Computed values

PdTiZr$_2$Si$_4$ (space group Pm, #6) by GGA-PBEsol => mean distance from the Pd site to its 10 nearest neighbours 2.758 Å